Simulation summary

r2SCAN+rVV10 gives NiBTe₃ (space group P-1, #2) a formation energy per atom of -0.1 eV per atom.